DFT results

[PET-MAD (a learned potential, unrelaxed)] substitutional Ga on Si site 3 of plane 5, with 4 Si nearest neighbors, in sample 8 of an amorphous Ti₀.₅₀Si₀.₅₀ contact to Si: segregation energy from the bulk = 0.0487 eV
[PET-MAD (a learned potential, unrelaxed)] a-Ti₀.₅₀(Si,Ge)0.50/Si₀.₅Ge₀.₅ contact sample 20 with interstitial P in the film (site 1, neighbors: 2 Ti, 3 Ge, 1 Si): segregation energy from the bulk = 2.06 eV
[r2SCAN (VASP, relaxed)] amorphous Ti₀.₃₃(Si,Ge)0.67 contact on Si₀.₅Ge₀.₅ (sample 2) with the Ge atom at site 4 of layer 1 (coordinated to 2 Ti, 2 Ge and 1 Si) replaced by S: segregation energy from the bulk = -1.84 eV, shift of the electron barrier = -0.309 eV, volume added by the dopant = 3.98 Å³
[r2SCAN (VASP, unrelaxed)] Se for Si in plane 1 (site 1, with 4 Si as neighbours) at a contact of amorphous Ni0.50Si0.50 on Si, sample 3: segregation energy from the bulk = -1.40 eV, shift of the electron barrier = -0.789 eV